Within DFT-HSE06, the 1s core orbital of fluorine in palladium fluoride (PdF4) (space group #43) is found to have a binding energy from the valence band top of 679.72 eV.

Within r²SCAN+rVV10, C6H6CuN2O4 (space group C2/c) is found to have a rms displacement at 298 K (O, a) of 0.162 Å, a rms displacement at 298 K (O, b) of 0.142 Å, a rms displacement at 298 K (O, c) of 0.126 Å, a rms displacement at 298 K (N, a) of 0.106 Å, a rms displacement at 298 K (N, b) of 0.111 Å and a rms displacement at 298 K (N, c) of 0.153 Å.

barium tantalum oxide (Ba5Ta2O10) (space group #36) was studied in DFT-r2SCAN, where its largest electrons' part of the Pockels coefficient equals 0.44 pm/V.

La5AgS8 (space group I-4) was studied in r²SCAN with spin–orbit coupling, where its undoped Seebeck coefficient (900 K) equals -74 μV/K.